## monoclinic Hg3Zn2Te5 [Cm], chlorine substituting for tellurium (Cl_{Te}) (site 4 of 5), 1 in 15
DFT-HSE06 results
remark: doubtful
substitution energy: 0.6 eV

## orthorhombic TaRuP [Pnma]
DFT-r2SCAN results
density of states within about 0.4 eV of the Fermi level: 0.300 states/eV per atom

## cubic PtZn3 [Pm-3m], neutral zinc on the platinum site (Zn_{Pt}), 32-atom cell
HSE12s results
density of states within about 0.4 eV of the Fermi level: 0.249 states/eV per atom

## Ca2Cu3InGa4 [P-4m2], neutral Ga-on-Ca antisite, 30-atom cell, from the pure elements
DFT-PBEsol results
formation energy: 1.9 eV

## monoclinic FeCo8 [C2/m]
DFT-PBEsol results
magnetic moment: 1.7 μB/atom

## BiTaO4 [P-1], Hf substituting for Bi (site 2 of 2), 1 in 4
DFT (LDA) results
remark: doubtful: it includes the strain energy of another functional's geometry
substitution energy: -4.5 eV

## tetragonal LaZnNiGe2 [I-4m2]
PET-OMat-S (machine-learned potential) results
volume: 18 Å³/atom

## monoclinic BaCuCrTe3 [P2_1/m]
MACE-MPA-0 (machine-learned potential) results
remark: without LO-TO splitting
highest zone-center phonon: 206 cm-1

## hexagonal TiRhAs (10-10) surface [P-62m], 5.6 Å film
r2SCAN+SOC results
remark: doubtful: it includes the strain energy of another functional's geometry
surface energy: 2.0 J/m2

## orthorhombic Ru3Rh2CoAl6 (001) surface [Immm], 18.8 Å film
LDA (VWN) results
computed band gap: 0.0 eV

## orthorhombic ScHfPt4Si2 [Amm2], neutral silicon on the platinum site (Si_{Pt}) (site 1 of 2), 32-atom cell, from the pure elements
MACE-MPA-0 (machine-learned potential) results
formation energy: 1.6 eV

## rhombohedral molybdenum(III) oxide [R-3c]
TM results
remark: doubtful: it includes the strain energy of another functional's geometry
formation energy: -1.8 eV/atom

## orthorhombic Ti5Ru6As (001) surface [Immm], 12.9 Å film
DFT-HSE06 results
remark: doubtful: it includes the strain energy of another functional's geometry
surface energy: 3.0 J/m2

## trigonal Zr5Te6 [P-3m1]
SOGGA results
formation energy: -1.0 eV/atom

## triclinic ZrTi2V3C6 [P-1], neutral vacant titanium site (Va_{Ti}), 24-atom cell
HSE12s results
density of states within about 0.4 eV of the Fermi level: 0.217 states/eV per atom

## rock-salt AgBr [Fm-3m], neutral Cu interstitial, 32-atom cell, Br-rich
PET-OMat-S (machine-learned potential) results
formation energy: 1.1 eV

## monoclinic InGaPSb (010) surface [Cm], 4.2 Å film
DFT-PBEsol results
surface energy: 0.4 J/m2

## Fe5Ni6Ge, (001)-oriented film, about 10 Å thick (on the ordered crystal's own axes), with Mn for the outermost Fe
DFT-r2SCAN results
work function: 4.3 eV

## rhombohedral MgCdHg3S5 [R3m]
r2SCAN+D3(BJ) results
volume: 25 Å³/atom

## tetragonal CaCo2BP (100) surface [I4mm], 3.6 Å film
PBEsol+DMFT results
largest lasting moment of a d shell in the paramagnet: 0.486 μB
largest instantaneous moment of a d shell: 1.477 μB
mass enhancement of the quasiparticles: 1.712

## cubic strontium titanate [Pm-3m], molybdenum substituting for titanium (Mo_{Ti}), 1 in 8
r2SCAN+rVV10 results
substitution energy: 4.3 eV

## tetragonal BaCuSe2 [P4/nmm]
MACE-MPA-0 (machine-learned potential) results
lowest optical phonon at the zone centre (negative if imaginary): 40.67 cm⁻¹

## Au6Sn2Bi [C2/c], (001) surface, 7.0 Å film
DFT-r2SCAN results
work function: 4.3 eV

## IrAsTe, (010)-oriented film, about 12 Å thick, with S for the outermost Te
DFT-HSE06 results
ionization potential: 5.9 eV

## tetragonal niobium oxide arsenate [P4/n], hafnium substituting for niobium (Hf_{Nb}), 1 in 4
DFT (LDA) results
net spin moment of the cell: 1 μB

## trigonal BaCo2F6 (11-20) surface [P-31m], 8.0 Å film
HISS results
remark: doubtful: it includes the strain energy of another functional's geometry
surface energy: 0.5 J/m2

## C11b Cr2Al [I4/mmm], Sc substituting for Al, 1 in 9
HSEsol results
density of states within about 0.4 eV of the Fermi level: 0.472 states/eV per atom

## rhombohedral Zr6CrN7 [R-3m], neutral vacant zirconium site (Va_{Zr}) (site 2 of 3), 42-atom cell
DFT-r2SCAN results
mean outward shift of the defect site's first shell of neighbours: 0.079 Å
largest shift of a host atom: 0.086 Å

## trigonal Cd4Zn4Se7Te [P3m1], gallium substituting for cadmium (Ga_{Cd}) (site 3 of 4), 1 in 12
DFT-r2SCAN results
computed widest gap near the Fermi level: 0.832 eV
computed gap between filled and empty levels: 0.000 eV

## tetragonal Al2SiTe [I-42d]
DFT-PBEsol results
elastic Debye temperature: 330.6 K

## rhombohedral La2FePdO6 [R-3], neutral vacant lanthanum site (Va_{La}), 30-atom cell
DFT-r2SCAN results
remark: not the ground state
density of states within about 0.4 eV of the Fermi level: 0.053 states/eV per atom
spin polarisation near the Fermi level: -6.58 %
net spin moment of the cell: 15 μB
largest spin moment on one atom: 3.866 μB

## monoclinic Cs2SrSn2S4 [C2/m]
HISS+SOC results
computed band gap: 1.5 eV